| crystal | symmetry | system | theory | remark | result |
|---|---|---|---|---|---|
| defect chalcopyrite cadmium thiogallate | - | - | r²SCAN | - | Voigt–Reuss–Hill shear modulus 23.23 GPa; Young's modulus E in the Hill approximation 59.16 GPa; elastic stiffness coefficient c11 63.46 GPa; elastic stiffness coefficient c12 28.66 GPa; elastic stiffness coefficient c13 36.78 GPa |
| ScInCu2O4 | P-3m1, No. 164 | in the Cu2InAlO4 lattice | PBEsol | without LO-TO splitting | highest Γ-point phonon frequency 798 1/cm |
| NiZr6Te2 | P-62m, No. 189 | (0001) biaxial strain, ε = +2.4% | PBEsol | - | density of states within about 0.2 eV of the Fermi energy 0.683 states/eV per atom; energy relative to the unstrained structure 15.93 meV per atom; mean in-plane stress (negative in compression) 4.839 GPa |
| Fe7MnB4 | Amm2, No. 38 | at 2.5 GPa | optB86b-vdW | - | calculated electronic band gap 0.00 eV |